Computed values

Calculations on rhombohedral Sr2CuSi (space group R3m, rhombohedral) with r2SCAN meta-GGA yield a N(E) within ~0.4 eV of EF of 0.591 states/eV per atom. With GGA-PBEsol, we obtain for thortveitite-type Mn2As2O7 (1 1 0) (15.7 Å film) (remark: not the ground state) a net magnetization of 0.91 μB per atom. With HSE06 hybrid DFT, we obtain for a neutral S vacancy (site 3 of 3) in Zn6S5Se (space group C2) (36-atom cell) a mean radial shift ⟨Δr⟩ of the defect's first neighbours (negative if inward) of -0.112 Å and a maximum host-atom displacement Δr_max of 0.608 Å. With DFT-LDA, we obtain for orthorhombic LaAuInGa2 (space group Imm2, orthorhombic) (remark: doubtful: it includes the strain energy of another functional's geometry) a formation energy of -0.64 eV per atom. Calculations on a neutral Zn-on-Rh antisite in TaRhZn2 (space group P4mm) (32-atom cell, from the pure elements) with MS1 (remark: doubtful: it includes the strain energy of another functional's geometry) yield a ΔEf of 1.47 eV. Calculations on rhombohedral Hf3N2 (10-11) (space group R-3c, rhombohedral) (6.8 Å film) with DFT-LDA yield a N(E) within ~0.2 eV of EF of 0.610 states/eV per atom. With r2SCAN meta-GGA, we obtain for RuNiCu9Al (space group P3m1) a lattice parameter along the a axis of 4.046 Å and a c of 9.985 Å. Calculations on tetragonal Y5Au2Sb (space group I4/mcm, tetragonal) with HSE06 hybrid DFT yield a N(E) within ~0.4 eV of EF of 0.659 states/eV per atom. Calculations on triclinic Zn4SiGe3O12 (space group P-1, triclinic) with DFT-LDA (remark: doubtful: it includes the strain energy of another functional's geometry) yield a formation energy referenced to the Pnma phases of ZnGeO3 and ZnSiO3 of 5.372 meV atom⁻¹. Calculations on neutral gold on the rhodium site in tetragonal YRhAu2 (space group I4/mmm, tetragonal) (36-atom cell) with r2SCAN meta-GGA yield a N(E) within ~0.4 eV of EF of 0.285 states/eV per atom. With r2SCAN+SOC, we obtain for tetragonal Nb4Ir5Zn (1 0 1) (space group P4/mmm, tetragonal) (8.5 Å film) a vacuum work function of 4.21 eV. Calculations on monoclinic MgCd2Te3 (space group Cc, monoclinic) with HSE06 hybrid DFT yield a formation energy of -0.73 eV per atom.